Ta at the Σ13 (320)[001] symmetric tilt grain boundary in fcc Cu (substituting for Cu 2.7 Å from the boundary plane, one solute atom per 0.69 nm²) was studied in r²SCAN (remark: this method missed its lab check), where its segregation energy relative to a substitutional site in bulk Cu (negative = favorable segregation) equals -0.22 eV.